First-principles data

According to PBEsol, Zn3InAlO6 [R3m] (at 2.5 GPa) has a unit-cell parameter a of 3.280 Å, a lattice parameter c of 41.49 Å, a calculated density of 5.594 g/cm³, a mean nearest-neighbour (NN) spacing of 1.965 Å, a shortest O–X distance (X in the first shell) of 1.919 Å and a longest center-to-vertex distance in the O coordination polyhedron of 2.154 Å.
According to PET-OMat-S (machine-learned potential), Al3 Co1 [P4/mmm, #123] (ε_[100] = +2.4%, uniaxial) (remark: without LO-TO splitting) has a highest optical phonon frequency at Γ of 290 cm-1.
According to PBEsol, ordered Ba0.5Sr0.5TiO3 [Amm2, #38] ((001) plane strained biaxially by +2.4%, remaining dimensions unchanged) has a lowest optical phonon frequency at Γ (imaginary shown as negative) of -192.9 cm-1.
According to HSE06@PBE, Cs1 Li1 O1 S1 [P3m1, #156] has a calculated min. direct gap of 2.110 eV.
According to PET-OMat-S (machine-learned potential), TaVNbCN2 [Amm2] (+1.5% biaxial strain in the (010) plane) has a cell volume per atom of 11 Å³ per atom.
According to LDA, GeSiN2O [Cc] (+3% biaxial strain in the (010) plane) has an orientationally averaged effective hole mass (harmonic average) of 2.789 m_e.
According to PBEsol, S1 Se5 Zn6 [P3m1, #156] has a cell volume per atom of 22 Å³ per atom.
According to PET-OMat-S (machine-learned potential), Co2 O4 Si1 [Fd-3m, #227] (ε_biax = +0.8% in the (110) plane) has a total energy per atom referenced to zero strain of 1.275 meV per atom and a direction-averaged in-plane stress σip (positive for tension) of 2.562 GPa.
According to PBE, Bi2 Ge2 Te5 [Cm, #8] has a shortest Te–X distance (X in the first shell) of 2.751 Å and a longest center-to-vertex distance in the Te coordination polyhedron of 3.449 Å.
At the LDA level, C3 Hf2 Pb3 Sn2 [R3m, #160] (in the Ge2Pb3C3Sn2 lattice) shows an electronic DOS in a window of about ±0.2 eV centered on the Fermi energy of 0.557 states/eV per atom.
According to PBE+U, ordered CuIn0.5Ga0.5O2 [P-3m1, #164] has a CBM effective mass of 0.38 m_e.
At the PBEsol level, Co1 Ni2 Pd3 [Amm2, #38] (ε_biax = +1% in the (001) plane) shows a magnetic moment of 0.7 μB/atom.
At the PBE level, ordered Mg0.2Hg0.8O [R3m, #160] shows a formation energy per atom of -0.6 eV atom⁻¹.
According to SevenNet-0 (machine-learned potential), Ni3 Pd3 Rb4 S8 [C2, #5] (ε_biax = -1% in the (001) plane) has a total energy per atom referenced to zero strain of 0.466 meV per atom and a direction-averaged in-plane stress σip (positive for tension) of -0.268 GPa.
According to PET-OMat-S+D3(BJ) (machine-learned potential), Bi1 Br1 O2 Sr1 [Cmcm, #63] has a G_VRH of 29.75 GPa, a Hill-averaged Young's modulus of 73.01 GPa, a ν_VRH of 0.227, an isotropic aggregate VP of 3.611 km s⁻¹, an aggregate shear-wave velocity VS of 2.146 km s⁻¹ and an elastic Debye temperature θD of 256.4 K.
According to PET-MAD-S 1.6 (machine-learned potential), Ge2 Si1 [C2/m, #12] (ε_biax = +1% in the (001) plane) (remark: without LO-TO splitting) has a highest optical phonon frequency at Γ of 447 cm-1.